When the Langmuir–Hinshelwood step MoCl5* + SiH3* → MoCl4* + SiH3Cl* on Mo(110) is calculated with rev-vdW-DF2 (remark: this method missed its lab check; only an estimate, as no saddle converged; further bonds break past the saddle), the activation energy relative to the separately adsorbed reactants is 0.60 eV.

We ran optB88-vdW//rev-vdW-DF2 on CH3C(CH2)C(C)CH2* + O* -> CH2C(C)C(CH2)CH2* + OH* on Ru (10-15) (remark: the same calculation in rev-vdW-DF2 missed its lab check; the barrier may be too low, as DFT didn't follow the whole path) and found that its activation energy relative to the separately adsorbed reactants is 1.70 eV.